DFT results

According to rev-vdW-DF2, the surface reaction Pt(CH2CHCH2)* + H* = Pt* + CH3CHCH2* on the (111) facet of Pt (remark: the saddle is only one stage's, and another may be higher; DFT didn't follow the whole path) has a Pt-C distance in the transition state (breaking bond) of 2.20 Å, a C-H distance in the transition state (forming bond) of 1.55 Å, a magnitude of the transition state's imaginary frequency (rigid slab) of 752 cm-1, a net Bader charge on the adsorbate in the transition state of 0.15 e and a zero-point correction to the forward barrier of 0.01 eV.